Simulation summary

SiOCH model surface of methylated a-SiO2 (2.8 Si-CH3/nm², 1.4 OH/nm²), RuO4 adsorbed on a full inhibitor layer of acetic acid (bound by AcOH + OH* → C2H3O2* + H2O; 0.7 per nm²), lateral cell area: 1.45 nm² by transition-state theory on HSE06-D3(BJ)//r²SCAN+rVV10 (remark: not checked against measurements; one patch of a glass that a learned potential made; the slab may have a lower form; with estimated vibrations) -> Arrhenius activation energy of molecular desorption (250 °C) 0.56 eV, log10 of the rate constant of molecular desorption in s⁻¹ (150 °C) 8.7, log10 of the rate constant of molecular desorption in s⁻¹ (250 °C) 10.0, log10 of the rate constant of molecular desorption in s⁻¹ (350 °C) 10.9
amorphous Si3N4 with 4.3 NH2 and 4.3 NH per nm², Mo(CO)6 adsorbed on a full inhibitor layer of acetylacetone (enol) (bound by Hacac + NH2* → C5H7O2* + NH3; 3.4 per nm²), 1.16 nm² cell by transition-state theory on r²SCAN+rVV10 (remark: not checked against measurements; one patch of a glass that a learned potential made; the slab has a lower form; with estimated vibrations) -> Arrhenius activation energy of molecular desorption (250 °C) 0.40 eV, log10 of the prefactor of molecular desorption in s⁻¹ (250 °C) 16.4, log10 of the rate constant of molecular desorption in s⁻¹ (150 °C) 11.6, log10 of the rate constant of molecular desorption in s⁻¹ (250 °C) 12.6